Calculated properties

wurtz-kesterite Li2ZnSnSe4, (010)-oriented surface / r2SCAN+rVV10 / valence band maximum below the vacuum level 6.20 eV
tetragonal lithium aluminum ditelluride (I-42d, #122), (110)-oriented surface / r2SCAN+rVV10 / valence band maximum below the vacuum level 5.95 eV
tetragonal Ca2Bi intermetallic (I4/mmm, #139), (001)-oriented surface / r2SCAN+rVV10 / valence band maximum below the vacuum level 2.80 eV
M'-yttrium orthotantalate, (010)-oriented surface / r2SCAN meta-GGA / valence band maximum below the vacuum level 7.87 eV
Ag2ZnIn2S5 (Cm), (010) surface / r2SCAN meta-GGA / valence band maximum below the vacuum level 5.63 eV
triclinic lutetium zirconium oxide Lu2ZrO5 (P-1, #2), (120)-oriented surface / r2SCAN meta-GGA / valence band maximum below the vacuum level 6.11 eV
monoclinic copper titanium telluride Cu2TiTe3 (C2/m, #12), (20-1)-oriented surface / r2SCAN+rVV10 / valence band maximum below the vacuum level 4.84 eV
Cd4ZnO5 (R3m), (11-20) surface / r2SCAN meta-GGA / valence band maximum below the vacuum level 5.76 eV
Bi2TiO5 (Cmc21), (310) surface / r2SCAN+rVV10 / valence band maximum below the vacuum level 7.00 eV
tetragonal thallium cadmium tin sulfide Tl2CdSnS4 (I-42m, #121), (110)-oriented surface / r2SCAN+rVV10 / valence band maximum below the vacuum level 4.84 eV
rhombohedral cesium scandium telluride CsScTe2 (R-3m, #166), (10-14)-oriented surface / r2SCAN meta-GGA / valence band maximum below the vacuum level 4.19 eV
ε-silver vanadium oxide (C2/m, #12), (100)-oriented surface / r2SCAN meta-GGA / valence band maximum below the vacuum level 6.65 eV
AlTi2O5 (Cmcm), (110) surface / r2SCAN meta-GGA / valence band maximum below the vacuum level 3.86 eV
rhombohedral CdGa4As4S (R3m, #160), (11-20)-oriented surface / r2SCAN meta-GGA / valence band maximum below the vacuum level 5.34 eV
cubic Cs2NaAsBr6 (Fm-3m, #225), (111)-oriented surface / r2SCAN+rVV10 / valence band maximum below the vacuum level 5.31 eV
orthorhombic rubidium cadmium arsenide Rb2Cd5As4 (Cmcm, #63), (100)-oriented surface / r2SCAN+rVV10 / valence band maximum below the vacuum level 3.10 eV